Relaxed structures from a DFT study of W on Mo's site in free-standing monolayer MoS2 (2H) under 2% biaxial compression

They can include metastable forms and reference structures, such as a clean host or a free molecule. Learned potentials proposed many of the starting structures, and made any amorphous part.

A slab (Mo35S72W, charge +2), relaxed in r2SCAN+rVV10:
108
Lattice="18.6531 0 0 -9.3265 16.154 0 0 0 19" pbc="T T F"
S -0.005 1.79 7.921
S 3.111 1.801 7.918
S 6.222 1.793 7.918
S 9.323 1.792 7.918
S 12.435 1.799 7.92
S 15.545 1.793 7.92
S -1.555 4.49 7.919
S 1.558 4.483 7.919
S 4.66 4.485 7.919
S 7.772 4.492 7.918
S 10.885 4.485 7.919
S 13.986 4.485 7.919
S -3.105 7.177 7.919
S -0.004 7.176 7.919
S 3.108 7.183 7.918
S 6.221 7.178 7.919
S 9.322 7.177 7.918
S 12.435 7.184 7.918
S -4.668 9.869 7.919
S -1.555 9.876 7.918
S 1.559 9.87 7.919
S 4.66 9.87 7.919
S 7.771 9.876 7.92
S 10.884 9.869 7.919
S -6.22 12.568 7.92
S -3.106 12.562 7.919
S -0.004 12.562 7.919
S 3.11 12.57 7.92
S 6.223 12.563 7.921
S 9.323 12.559 7.919
S -7.771 15.255 7.921
S -4.669 15.255 7.919
S -1.555 15.261 7.919
S 1.559 15.255 7.92
S 4.66 15.255 7.92
S 7.772 15.263 7.922
Mo 3.111 0.009 9.499
Mo 12.435 0.005 9.5
Mo 15.536 -0.001 9.501
Mo -1.559 2.699 9.5
Mo 1.554 2.689 9.499
Mo 4.669 2.689 9.498
Mo 7.773 2.698 9.498
Mo 10.876 2.689 9.498
Mo 13.994 2.69 9.5
Mo 0.004 5.38 9.499
Mo 3.108 5.39 9.498
Mo 6.213 5.382 9.498
Mo 9.331 5.381 9.497
Mo 12.436 5.391 9.498
Mo 15.539 5.381 9.499
Mo -4.659 8.074 9.498
Mo -1.555 8.082 9.498
Mo 1.549 8.074 9.498
Mo 4.667 8.074 9.498
Mo 7.772 8.082 9.498
Mo 10.876 8.074 9.498
Mo -6.219 10.774 9.499
Mo -3.115 10.766 9.498
Mo 0.005 10.766 9.498
Mo 3.11 10.775 9.499
Mo 6.212 10.767 9.499
Mo 9.331 10.765 9.499
Mo -4.66 13.458 9.499
Mo -1.555 13.467 9.498
Mo 1.55 13.459 9.499
Mo 4.669 13.46 9.5
Mo 7.775 13.464 9.501
Mo 10.873 13.455 9.5
W -9.322 16.151 9.501
Mo -3.115 16.152 9.498
Mo 0.004 16.151 9.498
S -0.004 1.791 11.079
S 3.112 1.802 11.08
S 6.223 1.793 11.078
S 9.323 1.793 11.077
S 12.434 1.799 11.079
S 15.545 1.794 11.081
S -1.555 4.491 11.079
S 1.558 4.484 11.078
S 4.66 4.486 11.077
S 7.772 4.492 11.077
S 10.885 4.485 11.077
S 13.985 4.486 11.078
S -3.105 7.178 11.077
S -0.004 7.177 11.077
S 3.108 7.183 11.077
S 6.221 7.177 11.077
S 9.322 7.177 11.077
S 12.435 7.184 11.077
S -4.667 9.869 11.077
S -1.555 9.876 11.077
S 1.558 9.87 11.077
S 4.659 9.869 11.078
S 7.771 9.875 11.078
S 10.885 9.868 11.078
S -6.219 12.567 11.078
S -3.106 12.562 11.077
S -0.004 12.562 11.077
S 3.108 12.569 11.078
S 6.222 12.562 11.08
S 9.323 12.557 11.082
S -7.769 15.255 11.08
S -4.667 15.255 11.078
S -1.555 15.261 11.077
S 1.557 15.254 11.078
S 4.659 15.255 11.081
S 7.773 15.262 11.081

A slab (Mo35S72W, charge +1, net moment 1 μB), relaxed in r2SCAN+rVV10:
108
Lattice="18.6531 0 0 -9.3265 16.154 0 0 0 19" pbc="T T F"
S -0.002 1.792 7.921
S 3.113 1.798 7.92
S 6.22 1.792 7.92
S 9.324 1.794 7.92
S 12.436 1.796 7.921
S 15.543 1.794 7.921
S -1.554 4.487 7.921
S 1.555 4.483 7.921
S 4.661 4.487 7.92
S 7.773 4.489 7.92
S 10.882 4.485 7.92
S 13.987 4.487 7.921
S -3.108 7.177 7.92
S -0.002 7.178 7.921
S 3.11 7.18 7.921
S 6.219 7.177 7.921
S 9.324 7.179 7.92
S 12.436 7.181 7.92
S -4.666 9.871 7.921
S -1.553 9.873 7.92
S 1.556 9.869 7.921
S 4.662 9.872 7.921
S 7.772 9.873 7.921
S 10.882 9.869 7.921
S -6.218 12.565 7.921
S -3.108 12.562 7.921
S -0.002 12.564 7.921
S 3.111 12.566 7.922
S 6.22 12.563 7.922
S 9.324 12.56 7.921
S -7.773 15.254 7.922
S -4.666 15.256 7.921
S -1.554 15.258 7.921
S 1.556 15.255 7.921
S 4.662 15.257 7.922
S 7.775 15.259 7.923
W 0.003 -0.001 9.501
Mo 3.11 0.005 9.5
Mo 9.329 -0.001 9.499
Mo 12.435 0.001 9.5
Mo 15.541 0.001 9.501
Mo 1.558 2.689 9.5
Mo 4.667 2.692 9.499
Mo 7.771 2.694 9.498
Mo 10.879 2.69 9.498
Mo 13.991 2.692 9.499
Mo 17.094 2.694 9.5
Mo 0.002 5.382 9.499
Mo 3.107 5.386 9.499
Mo 6.216 5.382 9.498
Mo 9.329 5.384 9.498
Mo 12.434 5.387 9.498
Mo 15.543 5.382 9.499
Mo -4.661 8.076 9.498
Mo -1.556 8.078 9.498
Mo 1.553 8.074 9.499
Mo 4.665 8.076 9.499
Mo 7.771 8.078 9.499
Mo 10.879 8.074 9.499
Mo -6.219 10.77 9.499
Mo -3.111 10.767 9.499
Mo 0.003 10.768 9.498
Mo 3.108 10.771 9.499
Mo 6.216 10.767 9.5
Mo 9.329 10.767 9.5
Mo -4.662 13.461 9.499
Mo -1.555 13.463 9.499
Mo 1.554 13.46 9.499
Mo 4.667 13.462 9.5
Mo 7.774 13.459 9.501
Mo 10.878 13.455 9.5
Mo -3.11 16.151 9.499
S -0.003 1.793 11.079
S 3.114 1.798 11.079
S 6.22 1.793 11.077
S 9.324 1.794 11.076
S 12.435 1.797 11.077
S 15.542 1.795 11.079
S -1.554 4.488 11.077
S 1.555 4.484 11.077
S 4.662 4.487 11.077
S 7.773 4.489 11.076
S 10.882 4.485 11.076
S 13.987 4.488 11.077
S -3.108 7.177 11.077
S -0.002 7.178 11.076
S 3.109 7.18 11.077
S 6.219 7.177 11.077
S 9.324 7.179 11.077
S 12.436 7.181 11.077
S -4.665 9.871 11.077
S -1.553 9.873 11.077
S 1.556 9.869 11.077
S 4.661 9.871 11.077
S 7.772 9.872 11.078
S 10.883 9.868 11.077
S -6.217 12.565 11.078
S -3.108 12.562 11.077
S -0.002 12.564 11.077
S 3.11 12.566 11.077
S 6.22 12.562 11.079
S 9.325 12.559 11.08
S -7.771 15.254 11.079
S -4.665 15.256 11.078
S -1.553 15.258 11.077
S 1.555 15.254 11.077
S 4.661 15.257 11.079
S 7.775 15.259 11.08

A slab (Mo35S72W), relaxed in r2SCAN+rVV10:
108
Lattice="18.6531 0 0 -9.3265 16.154 0 0 0 19" pbc="T T F"
S 0 1.792 7.922
S 3.112 1.796 7.921
S 6.219 1.794 7.921
S 9.327 1.794 7.922
S 12.435 1.794 7.923
S 15.542 1.795 7.923
S -1.555 4.485 7.922
S 1.555 4.486 7.922
S 4.664 4.488 7.921
S 7.772 4.487 7.921
S 10.881 4.487 7.922
S 13.99 4.487 7.922
S -3.109 7.179 7.922
S 0 7.178 7.922
S 3.109 7.179 7.922
S 6.218 7.18 7.922
S 9.326 7.179 7.922
S 12.435 7.179 7.922
S -4.663 9.872 7.922
S -1.554 9.872 7.922
S 1.556 9.872 7.922
S 4.664 9.872 7.923
S 7.772 9.871 7.923
S 10.881 9.871 7.922
S -6.219 12.564 7.923
S -3.109 12.564 7.922
S 0.001 12.564 7.922
S 3.111 12.565 7.923
S 6.219 12.565 7.924
S 9.327 12.561 7.922
S -7.774 15.257 7.923
S -4.664 15.257 7.921
S -1.554 15.256 7.922
S 1.556 15.256 7.923
S 4.665 15.257 7.924
S 7.773 15.257 7.925
W 0 0 9.501
Mo 3.111 0.003 9.499
Mo 6.218 -0.001 9.499
Mo 9.327 0 9.499
Mo 12.436 0 9.5
Mo 15.543 0.003 9.502
Mo 1.559 2.692 9.499
Mo 4.665 2.693 9.498
Mo 7.773 2.692 9.498
Mo 10.881 2.692 9.499
Mo 13.989 2.693 9.5
Mo 17.096 2.691 9.5
Mo -3.109 5.384 9.499
Mo 0 5.383 9.499
Mo 3.109 5.384 9.499
Mo 6.218 5.384 9.498
Mo 9.327 5.384 9.498
Mo 12.435 5.385 9.499
Mo -4.663 8.077 9.498
Mo -1.554 8.076 9.498
Mo 1.555 8.076 9.499
Mo 4.663 8.077 9.499
Mo 7.772 8.076 9.499
Mo 10.881 8.076 9.499
Mo -6.218 10.769 9.499
Mo -3.109 10.769 9.498
Mo 0 10.769 9.499
Mo 3.11 10.769 9.5
Mo 6.218 10.769 9.5
Mo 9.326 10.767 9.5
Mo -4.664 13.462 9.499
Mo -1.554 13.461 9.499
Mo 1.555 13.462 9.499
Mo 4.665 13.462 9.501
Mo 7.775 13.458 9.501
Mo 10.88 13.458 9.5
S 0.001 1.793 11.077
S 3.112 1.796 11.077
S 6.219 1.795 11.075
S 9.327 1.795 11.076
S 12.434 1.795 11.077
S 15.542 1.797 11.078
S -1.555 4.486 11.076
S 1.555 4.486 11.076
S 4.664 4.487 11.076
S 7.772 4.487 11.075
S 10.881 4.487 11.075
S 13.989 4.488 11.076
S -3.109 7.179 11.075
S 0 7.179 11.076
S 3.109 7.179 11.076
S 6.218 7.179 11.076
S 9.327 7.179 11.076
S 12.436 7.179 11.075
S -4.663 9.871 11.075
S -1.554 9.871 11.075
S 1.555 9.871 11.076
S 4.664 9.871 11.077
S 7.772 9.87 11.077
S 10.882 9.87 11.076
S -6.218 12.563 11.076
S -3.109 12.564 11.075
S 0 12.564 11.076
S 3.11 12.564 11.077
S 6.219 12.564 11.078
S 9.328 12.56 11.079
S -7.772 15.257 11.077
S -4.664 15.257 11.077
S -1.554 15.256 11.076
S 1.554 15.256 11.076
S 4.664 15.257 11.078
S 7.775 15.257 11.079

A slab (Mo35S72W), relaxed in HSE06:
108
Lattice="18.5239 0 0 -9.262 16.0422 0 0 0 19" pbc="T T F"
S 0.001 1.786 7.929
S 3.091 1.784 7.932
S 6.176 1.782 7.932
S 9.262 1.782 7.931
S 12.348 1.783 7.93
S 15.434 1.785 7.93
S -1.545 4.456 7.931
S 1.544 4.456 7.932
S 4.631 4.457 7.932
S 7.718 4.456 7.932
S 10.805 4.457 7.931
S 13.892 4.458 7.931
S -3.088 7.13 7.931
S 0 7.129 7.931
S 3.087 7.129 7.932
S 6.174 7.13 7.932
S 9.262 7.13 7.932
S 12.349 7.13 7.931
S -4.631 9.804 7.932
S -1.544 9.803 7.931
S 1.544 9.803 7.931
S 4.631 9.803 7.931
S 7.718 9.802 7.932
S 10.806 9.802 7.932
S -6.175 12.476 7.932
S -3.088 12.477 7.932
S 0 12.477 7.931
S 3.088 12.477 7.931
S 6.176 12.476 7.931
S 9.263 12.473 7.931
S -7.714 15.149 7.929
S 7.717 15.149 7.928
S -4.63 15.151 7.932
S -1.544 15.151 7.931
S 1.543 15.151 7.93
S 4.631 15.152 7.93
W 0.001 0 9.5
Mo 3.092 0.003 9.501
Mo 6.176 0 9.5
Mo 9.262 0 9.499
Mo 12.349 0 9.498
Mo 15.433 0.003 9.499
Mo 1.549 2.675 9.5
Mo 4.633 2.675 9.501
Mo 7.719 2.674 9.5
Mo 10.805 2.674 9.499
Mo 13.891 2.675 9.499
Mo 16.976 2.675 9.499
Mo -3.088 5.348 9.499
Mo 0 5.347 9.5
Mo 3.087 5.347 9.501
Mo 6.175 5.348 9.501
Mo 9.262 5.347 9.5
Mo 12.349 5.348 9.5
Mo -4.631 8.021 9.5
Mo -1.544 8.021 9.5
Mo 1.544 8.021 9.5
Mo 4.631 8.021 9.5
Mo 7.718 8.02 9.501
Mo 10.805 8.02 9.5
Mo -6.174 10.694 9.501
Mo -3.087 10.694 9.5
Mo 0 10.695 9.499
Mo 3.088 10.695 9.499
Mo 6.174 10.695 9.5
Mo 9.262 10.692 9.501
Mo -4.631 13.369 9.501
Mo -1.543 13.368 9.5
Mo 1.544 13.368 9.499
Mo 4.632 13.369 9.499
Mo 7.72 13.364 9.5
Mo 10.805 13.363 9.501
S 0 1.786 11.071
S 3.091 1.784 11.07
S 6.176 1.782 11.069
S 9.263 1.782 11.068
S 12.348 1.782 11.067
S 15.433 1.784 11.068
S -1.545 4.456 11.068
S 1.544 4.456 11.069
S 4.632 4.457 11.069
S 7.719 4.456 11.069
S 10.806 4.456 11.068
S 13.892 4.457 11.068
S -3.087 7.13 11.068
S 0 7.129 11.068
S 3.087 7.13 11.069
S 6.174 7.13 11.069
S 9.262 7.129 11.069
S 12.349 7.13 11.069
S -4.63 9.803 11.068
S -1.543 9.803 11.068
S 1.544 9.804 11.068
S 4.631 9.804 11.068
S 7.717 9.802 11.069
S 10.806 9.802 11.069
S -6.175 12.476 11.069
S -3.087 12.477 11.068
S 0.001 12.477 11.068
S 3.088 12.478 11.067
S 6.175 12.477 11.068
S 9.262 12.473 11.07
S -7.715 15.149 11.072
S 7.716 15.15 11.071
S -4.63 15.151 11.07
S -1.542 15.15 11.068
S 1.544 15.151 11.067
S 4.631 15.152 11.067

A slab (Mo35S72W, charge -1, net moment 1 μB), relaxed in r2SCAN+rVV10:
108
Lattice="18.6531 0 0 -9.3265 16.154 0 0 0 19" pbc="T T F"
S -0.001 1.792 7.92
S 3.111 1.798 7.921
S 6.226 1.791 7.915
S 9.319 1.79 7.915
S 12.433 1.797 7.923
S 15.543 1.796 7.922
S -1.556 4.493 7.916
S 1.554 4.486 7.924
S 4.662 4.485 7.924
S 7.772 4.488 7.924
S 10.881 4.487 7.923
S 13.989 4.488 7.924
S -3.102 7.175 7.915
S -0.007 7.174 7.915
S 3.108 7.181 7.923
S 6.22 7.179 7.923
S 9.325 7.177 7.921
S 12.434 7.182 7.922
S -4.665 9.869 7.924
S -1.555 9.872 7.924
S 1.555 9.871 7.923
S 4.663 9.872 7.925
S 7.771 9.879 7.915
S 10.881 9.871 7.924
S -6.219 12.566 7.923
S -3.107 12.564 7.923
S -0.002 12.562 7.921
S 3.108 12.566 7.923
S 6.226 12.56 7.915
S 9.318 12.556 7.913
S -7.773 15.256 7.923
S -4.664 15.257 7.924
S -1.556 15.264 7.916
S 1.553 15.257 7.924
S 4.661 15.255 7.923
S 7.773 15.257 7.924
Mo 3.112 0.006 9.5
Mo 6.219 0.002 9.5
Mo 9.323 0.001 9.5
Mo 12.433 0.002 9.5
Mo 15.539 0 9.5
Mo -1.556 2.698 9.5
Mo 1.553 2.692 9.5
Mo 4.673 2.686 9.5
Mo 7.773 2.689 9.5
Mo 10.871 2.687 9.5
Mo 13.991 2.694 9.5
Mo -3.107 5.387 9.5
Mo -0.003 5.384 9.5
Mo 3.106 5.387 9.5
Mo 6.216 5.382 9.5
Mo 9.327 5.382 9.5
Mo 12.436 5.388 9.5
Mo -4.655 8.07 9.5
Mo -1.554 8.073 9.5
Mo 1.545 8.072 9.5
Mo 4.666 8.078 9.5
Mo 7.775 8.084 9.5
Mo 10.875 8.076 9.5
Mo -6.22 10.772 9.5
Mo -3.111 10.766 9.5
Mo 0.001 10.767 9.5
Mo 3.11 10.772 9.5
Mo 6.219 10.772 9.5
Mo 9.323 10.769 9.5
Mo -4.661 13.463 9.5
Mo -1.552 13.469 9.5
Mo 1.548 13.461 9.5
Mo 4.672 13.456 9.5
Mo 7.774 13.454 9.5
Mo 10.87 13.451 9.5
W -9.326 16.152 9.5
S -0.001 1.792 11.079
S 3.111 1.798 11.079
S 6.226 1.791 11.085
S 9.319 1.79 11.085
S 12.433 1.797 11.076
S 15.543 1.795 11.078
S -1.556 4.493 11.084
S 1.554 4.486 11.076
S 4.662 4.485 11.076
S 7.772 4.488 11.076
S 10.882 4.487 11.077
S 13.989 4.488 11.075
S -3.102 7.175 11.085
S -0.007 7.174 11.085
S 3.108 7.181 11.077
S 6.22 7.179 11.077
S 9.325 7.177 11.08
S 12.434 7.181 11.078
S -4.665 9.869 11.076
S -1.555 9.872 11.076
S 1.555 9.871 11.077
S 4.663 9.872 11.076
S 7.771 9.879 11.085
S 10.881 9.871 11.076
S -6.22 12.566 11.077
S -3.107 12.564 11.077
S -0.001 12.562 11.079
S 3.108 12.566 11.077
S 6.226 12.56 11.085
S 9.319 12.556 11.087
S -7.773 15.256 11.077
S -4.664 15.257 11.076
S -1.555 15.264 11.084
S 1.554 15.257 11.076
S 4.661 15.255 11.076
S 7.773 15.258 11.076

A slab (Mo35S72W, charge -2), relaxed in r2SCAN+rVV10:
108
Lattice="18.6531 0 0 -9.3265 16.154 0 0 0 19" pbc="T T F"
S -0.007 1.79 7.918
S 3.114 1.803 7.928
S 6.233 1.786 7.907
S 9.314 1.789 7.904
S 12.435 1.797 7.921
S 15.545 1.791 7.916
S -1.555 4.499 7.912
S 1.555 4.488 7.923
S 4.661 4.49 7.919
S 7.773 4.49 7.921
S 10.88 4.483 7.924
S 13.991 4.489 7.925
S -3.095 7.171 7.907
S -0.013 7.173 7.905
S 3.11 7.181 7.921
S 6.222 7.175 7.917
S 9.319 7.175 7.918
S 12.437 7.187 7.929
S -4.666 9.874 7.919
S -1.554 9.875 7.921
S 1.554 9.867 7.924
S 4.665 9.873 7.925
S 7.772 9.885 7.912
S 10.881 9.873 7.924
S -6.217 12.566 7.921
S -3.105 12.56 7.917
S -0.007 12.56 7.917
S 3.111 12.572 7.929
S 6.233 12.556 7.907
S 9.313 12.554 7.903
S -7.774 15.252 7.925
S -4.663 15.258 7.925
S -1.554 15.271 7.911
S 1.555 15.259 7.923
S 4.661 15.26 7.918
S 7.774 15.259 7.921
Mo 3.114 0.003 9.5
Mo 6.221 0.003 9.5
Mo 9.325 0.009 9.499
Mo 12.434 0.002 9.499
Mo 15.536 -0.001 9.5
Mo -1.559 2.698 9.5
Mo 1.543 2.694 9.5
Mo 4.689 2.692 9.5
Mo 7.773 2.685 9.499
Mo 10.861 2.679 9.499
Mo 14 2.692 9.499
Mo -3.106 5.387 9.499
Mo -0.002 5.392 9.499
Mo 3.107 5.387 9.499
Mo 6.212 5.381 9.499
Mo 9.327 5.382 9.5
Mo 12.437 5.385 9.499
Mo -4.639 8.076 9.499
Mo -1.554 8.069 9.499
Mo 1.536 8.063 9.499
Mo 4.675 8.076 9.499
Mo 7.772 8.084 9.5
Mo 10.864 8.078 9.5
Mo -6.22 10.772 9.5
Mo -3.114 10.765 9.499
Mo 0 10.767 9.499
Mo 3.112 10.769 9.499
Mo 6.221 10.772 9.5
Mo 9.324 10.776 9.5
Mo 10.86 13.443 9.5
Mo -4.653 13.461 9.5
Mo -1.555 13.469 9.499
Mo 1.538 13.463 9.499
Mo 4.689 13.462 9.5
Mo 7.775 13.45 9.5
W -9.327 16.152 9.5
S -0.007 1.79 11.082
S 3.114 1.803 11.072
S 6.233 1.786 11.092
S 9.314 1.789 11.095
S 12.435 1.797 11.077
S 15.545 1.791 11.084
S -1.555 4.499 11.087
S 1.555 4.489 11.075
S 4.661 4.49 11.08
S 7.773 4.49 11.078
S 10.88 4.483 11.075
S 13.991 4.489 11.074
S -3.095 7.171 11.092
S -0.013 7.173 11.094
S 3.11 7.181 11.077
S 6.222 7.175 11.082
S 9.319 7.175 11.082
S 12.437 7.187 11.07
S -4.666 9.874 11.08
S -1.553 9.875 11.077
S 1.554 9.867 11.074
S 4.665 9.873 11.074
S 7.772 9.885 11.088
S 10.882 9.873 11.076
S -6.216 12.565 11.078
S -3.105 12.559 11.081
S -0.007 12.56 11.081
S 3.111 12.571 11.07
S 6.232 12.556 11.092
S 9.313 12.554 11.097
S -7.774 15.252 11.075
S -4.662 15.258 11.074
S -1.554 15.271 11.087
S 1.555 15.259 11.075
S 4.661 15.26 11.081
S 7.774 15.26 11.078

A slab (Mo35S72W), relaxed in rev-vdW-DF2:
108
Lattice="18.6397 0 0 -9.3199 16.1425 0 0 0 19" pbc="T T F"
S 0 1.794 7.908
S 3.109 1.795 7.908
S 6.214 1.793 7.908
S 9.32 1.793 7.908
S 12.426 1.793 7.91
S 15.53 1.795 7.91
S -1.554 4.483 7.909
S 1.554 4.484 7.909
S 4.66 4.485 7.908
S 7.767 4.484 7.908
S 10.873 4.484 7.909
S 13.979 4.484 7.909
S -3.107 7.174 7.908
S 0 7.174 7.909
S 3.107 7.175 7.909
S 6.213 7.175 7.909
S 9.319 7.174 7.908
S 12.426 7.175 7.908
S -4.66 9.865 7.909
S -1.553 9.865 7.908
S 1.554 9.865 7.909
S 4.66 9.865 7.909
S 7.766 9.864 7.91
S 10.873 9.864 7.909
S -6.214 12.555 7.909
S -3.107 12.555 7.909
S 0.001 12.555 7.909
S 3.108 12.556 7.91
S 6.214 12.555 7.911
S 9.32 12.552 7.909
S -7.766 15.245 7.909
S -4.66 15.246 7.908
S -1.553 15.245 7.909
S 1.554 15.246 7.91
S 4.661 15.247 7.911
S 7.765 15.245 7.91
W 0 0 9.5
Mo 3.11 0.003 9.499
Mo 6.213 0 9.498
Mo 9.32 0 9.498
Mo 12.427 0 9.5
Mo 15.531 0.003 9.501
Mo 1.558 2.692 9.499
Mo 4.662 2.692 9.498
Mo 7.767 2.69 9.498
Mo 10.873 2.69 9.498
Mo 13.978 2.692 9.499
Mo 17.083 2.691 9.499
Mo -3.107 5.381 9.498
Mo 0 5.38 9.498
Mo 3.107 5.381 9.498
Mo 6.213 5.381 9.498
Mo 9.32 5.381 9.498
Mo 12.426 5.381 9.498
Mo -4.66 8.071 9.498
Mo -1.553 8.071 9.498
Mo 1.553 8.071 9.498
Mo 4.66 8.072 9.499
Mo 7.766 8.071 9.499
Mo 10.873 8.071 9.498
Mo -6.213 10.761 9.499
Mo -3.107 10.761 9.498
Mo 0 10.762 9.498
Mo 3.107 10.762 9.499
Mo 6.213 10.762 9.5
Mo 9.32 10.76 9.499
Mo 7.769 13.448 9.501
Mo 10.872 13.448 9.499
Mo -4.661 13.453 9.499
Mo -1.553 13.452 9.498
Mo 1.554 13.452 9.499
Mo 4.661 13.453 9.5
S 0 1.795 11.09
S 3.11 1.796 11.089
S 6.214 1.794 11.088
S 9.319 1.794 11.088
S 12.425 1.794 11.089
S 15.53 1.796 11.09
S -1.554 4.484 11.088
S 1.554 4.484 11.088
S 4.661 4.485 11.088
S 7.767 4.484 11.087
S 10.873 4.484 11.088
S 13.979 4.486 11.088
S -3.107 7.175 11.088
S 0 7.174 11.088
S 3.106 7.174 11.088
S 6.213 7.174 11.088
S 9.32 7.174 11.088
S 12.426 7.175 11.088
S -4.66 9.864 11.088
S -1.553 9.865 11.087
S 1.553 9.865 11.088
S 4.66 9.865 11.089
S 7.766 9.863 11.089
S 10.874 9.863 11.088
S -6.213 12.554 11.088
S -3.107 12.555 11.087
S 0 12.555 11.088
S 3.107 12.556 11.089
S 6.214 12.555 11.09
S 9.321 12.551 11.091
S -7.764 15.245 11.091
S -4.66 15.246 11.089
S -1.553 15.246 11.088
S 1.553 15.246 11.088
S 4.66 15.247 11.09
S 7.767 15.245 11.092
